First-principles data

formula, symmetry, method, atomic volume [Å3/atom]
Mg2LuAu2Ga2, "R-3m, rhombohedral", DFT (PBEsol), 19.0